Compound; Symmetry; Case; Method; Remark; Result
BaAg2GeS4; I222, #23; -; PBEsol; without LO-TO splitting; highest Γ-point phonon frequency 380 cm-1
MoGeO2; C2/m, #12; same cell size and shape as MoSnO2; rVV10; -; "density of electronic states g(E) within roughly 0.4 eV on either side of the Fermi level 0.540 states/eV per atom; max. Γ phonon freq. (computed cell) 442.1 cm-1; maximum site-projected spin moment 1.417 Bohr magnetons"
Ba2IrAuN; P4/mmm, #123; -; HSE06; -; calculated band gap E_g 0.00 eV
ScIrGa2; Cmcm, #63; at 6 gigapascals; HISS; without LO-TO splitting; highest Γ-point phonon frequency 258 cm-1
BeCu2SnSeS3; P1, #1; at 5 gigapascals; r²SCAN; -; lowest zone-centre optic mode frequency (negative when imaginary) 71.03 cm-1
Hf2TaVC4; Cmmm, #65; -; HSE06; doubtful: it includes the strain energy of another functional's geometry; ΔH_f -0.75 eV/atom
Cd3HgS3Te; Pmm2, #25; -; PBEsol; -; atomic volume 27.0 Å3/atom
CoNiAgAl; Pmm2, #25; -; r²SCAN; -; atomic volume 13.2 Å3/atom
Zr3Te; Pm-3n, #223; -; r²SCAN; -; "VRH Poisson's ratio 0.377; polycrystalline longitudinal sound velocity 4.322 km/s; polycrystalline transverse sound velocity 1.920 km/s; θ_D from the mean sound velocity 230.2 K"
MgTiRhGa; F-43m, #216; -; PBEsol; -; atomic volume 14.7 Å3/atom
LaAuGe2; R-3m, #166; -; HSE12s; -; "density of electronic states g(E) within roughly 0.2 eV on either side of the Fermi level 0.198 states/eV per atom; average v_F 5.913 10⁵ m/s; arithmetic mean of the Voigt and Reuss shear moduli 29.25 GPa; Hill-averaged Young's modulus 79.02 GPa; C11 150.9 GPa; C12 69.33 GPa"
α-Ti; P63/mmc; -; LDA; -; density of electronic states g(E) within roughly 0.4 eV on either side of the Fermi level 1.389 states/eV per atom
Cs2MgZnAg2Se4; C222, #21; -; LDA; doubtful; harmonic mean of the directional hole effective masses 0.648 m_e
Sc2Rh2Zn; Immm, #71; -; r²SCAN; -; "λ_e-ph 0.392; electron mean free path (EMFP) at 300 K 6.397 nm"
Cs2KInI4; P2/m, #10; -; PET-OMat-S+D3(BJ) (machine-learned potential); -; lowest zone-centre optic mode frequency (negative when imaginary) 18.31 cm-1
CdI2-type VI2; P-3m1, #164; -; LDA; -; maximum site-projected spin moment 2.483 Bohr magnetons